First-principles data

Ra6IrPt (space group R3); DFT-r2SCAN; r2SCAN logarithmically averaged phonon energy ħω_log 4.7 meV; λ⟨ω²⟩ 6 meV²
Fe3OF5 (space group Cmmm); r2SCAN+U; B_0 124 GPa
Zr3SnO8 (zirconium tin oxide) (space group #7); G0W0 with spin-orbit coupling; calculated electronic band gap 5.5 eV
NaAg3Ni2O6 (sodium silver nickel oxide) (space group #167), temperature: 600, bands: hse06, carriers: electrons, doping: 19; strained cells' levels (r2SCAN, without spin-orbit coupling); electron deformation potential 2.9 eV
BaGeTeO6 (space group #149); DFT-r2SCAN; formation energy from the elements -2.0 eV per atom
MgGa12O19 (magnesium gallium oxide) (space group #148); DFT-HSE06; calculated electronic band gap 4.1 eV
K2NaSbSeS3 (space group #8); r2SCAN+rVV10 (remark: without LO-TO splitting); ω_max(Γ) 370 cm-1
ordered Ga0.875Al0.125Sb0.5As0.5 (space group #3); G0W0 from r2SCAN, with spin-orbit coupling where it matters, at 300 K; valence-band density of states mass from G₀W₀ 0.40 mₑ